First-principles data

At the scalar-relativistic r²SCAN level, an isolated system of one neutral hydrogen atom and one neutral xenon atom (lowest electronic state found, unrestricted calculation) shows a number of spin-up minus spin-down electrons with the atoms 0.05 Å apart of 1, a number of spin-up minus spin-down electrons with the atoms 0.07 Å apart of 1, a number of spin-up minus spin-down electrons with the atoms 0.1 Å apart of 1, a number of spin-up minus spin-down electrons with the atoms 0.125 Å apart of 1, a number of spin-up minus spin-down electrons with the atoms 0.15 Å apart of 1 and a number of spin-up minus spin-down electrons with the atoms 0.2 Å apart of 1.
According to PBE0-D3(BJ)/SMD//B3LYP-D4 with no outer waters, the reaction of [Cu(H₂O)₆]²⁺ with C₂H₃O₂⁻ in water to give [Cu(C₂H₃O₂)(H₂O)₅]⁺ and H₂O (ligand, in any protonation state: acetate) (remark: the same calculation in ωB97M-V/SMD missed its lab check; the method's mean absolute error on like measurements is 8.8 log units) has a lg K for complex formation at 25 °C of 10.9.
At the transition-state theory on HSE06-D3(BJ)//r²SCAN+rVV10 level, the ligand transfer O* + SO2Cl2 → O-SO2Cl* + Cl*, which hands Cl to a top Hf atom (originally bonded to 5 O) on pristine amorphous HfO₂ surface (1.19 nm² supercell) (remark: not checked against measurements; one patch of a glass that a learned potential made) shows a log10 k_ads→TS (s⁻¹) at 150 °C, adsorbed state as reactant of 6.4, a log10 k_ads→TS (s⁻¹) at 250 °C, adsorbed state as reactant of 7.5 and a log10 k_ads→TS (s⁻¹) at 350 °C, adsorbed state as reactant of 8.2.
According to PBE0-D3(BJ), gaseous LaCp2(SiMe3) has a magnitude of the dipole moment of 4.80 D, a HOMO eigenvalue of -4.95 eV, a computed HOMO/LUMO gap, ΔEH-L of 3.49 eV, an E_ZPE of 728.1 kJ mol⁻¹, a standard-state entropy at 298 K of 587 J/(mol K) and a strongest IR band position (harmonic) of 788 cm^-1.
At the rev-vdW-DF2 level, the reaction H2* → 2 H* on Mo(110) precovered with 10.7 F per nm² (1.12 nm² cell) (remark: this method missed its lab check on clean surfaces' barriers; an adsorbed state may be short-lived; the layer has a lower arrangement that the search missed) shows a transition-state energy relative to the adsorbed reactant of 0.29 eV.
According to rev-vdW-DF2, the CH₂CN* + O* → CHCN* + OH* step on the (110) surface of W (remark: not checked against measurements) has a reaction energy at infinite separation of the adsorbed species of 1.02 eV.
According to r²SCAN+rVV10, single Mo atom on suspended pristine single-layer 1H-MoS₂, 6% biaxial tension applied (remark: this method missed its lab check) has an adsorption energy at the most stable site, relative to the isolated atom (positive = bound) of 3.99 eV and an energy of the Mo atom at its global minimum site, bulk Mo as reference of 2.00 eV.
According to HSE06-D3(BJ)//r²SCAN+rVV10, tricarbonyl(trimethylenemethane)ruthenium adsorbed on a full inhibitor layer of acetylacetone (enol) (bound by Hacac + OH* → C5H7O2* + H2O; 3.1 per nm²) on non-crystalline Ta₂O₅ with 4.7 surface OH groups per square nanometer (surface cell area 1.27 nm²) (remark: not checked against measurements; one patch of a glass that a learned potential made; the slab has a lower form) has a molecular E_ads, negative for exothermic adsorption of -0.74 eV.